compound & symmetry & case & theory & remark & highest-frequency Γ mode without LO–TO splitting [cm^-1] \\
\hline
Rb₂HgF₅ & P4/mmm & - & PET-MAD-S 1.6 (machine-learned potential) & without LO-TO splitting & 504 \\
NaInZrSe₃ & P2₁/m & on the lattice of AgInZrSe3 & r²SCAN & without LO-TO splitting & 311 \\
SeTe₂ & P1 & -1% biaxial strain in the (001) plane & r2SCAN+D3(BJ) & without LO-TO splitting & 176 \\
Ti4GeC2S & P-6m2 & - & PET-OMat-S (machine-learned potential) & without LO-TO splitting & 611 \\
SnNb₂GaSb₂ & P4̄m2 & - & PET-OMat-S (machine-learned potential) & without LO-TO splitting & 218 \\
Rb₂AlF₆ & P3̄m1 & on the lattice of K2AlF6 & SevenNet-l3i5 (machine-learned potential) & without LO-TO splitting & 505 \\
AlW₂Mo₅ & I4/mmm & - & HSE06 & without LO-TO splitting & 328 \\
CsOsF₆ & R3̄ & +3% uniaxial strain along [1-100], other dimensions held & HSE06 & without LO-TO splitting & 691 \\